First-principles data

Task: estimate the GGA-PBEsol result for trigonal Al₃PAs₂ [P3m1, #156].
Answer: bulk modulus 77 GPa